DFT results

HISS gives orthorhombic Mg3HfTi2Ag6 (space group Cmmm, no. 65) (+2% uniaxial strain parallel to [100]) a computed band-gap energy of 0.00 eV.

N12 gives trigonal Hf5S3Se6Te (space group P3m1, no. 156) (remark: doubtful: it includes the strain energy of another functional's geometry) a heat of formation of -1.26 eV per atom.

r²SCAN gives tetragonal La2Ni4AlSi3 (space group P-4m2, no. 115) a V/N of 16.4 A^3/atom.

LAK predicts that cubic Li2AgIn (space group F-43m, no. 216) (remark: doubtful: it includes the strain energy of another functional's geometry) has a heat of formation of -0.25 eV per atom.

LDA gives tetragonal MnFe2PtNi4 (space group P4/mmm, no. 123) a computed band-gap energy of 0.00 eV.

GGA-PBEsol predicts that cubic Bi2Ge2O7 (space group Fd-3m, no. 227) (+2.4% uniaxial deformation along [001], cell otherwise fixed) has an electron band mass of 0.57 m_e.

r²SCAN gives monoclinic IrRh5Al8 (space group P2/m, no. 10) (under biaxial strain of +0.75% in the (001) plane) a density of states within about 0.4 eV of the Fermi energy of 0.409 states/eV per atom, an elastic strain energy of 1.519 meV atom⁻¹ and an average in-plane stress (tensile positive) of 2.237 GPa.

rVV10 predicts that cubic VMnFeGa (space group F-43m, no. 216) (+1.2% uniaxial strain parallel to [111]) has a V/N of 12.2 A^3/atom.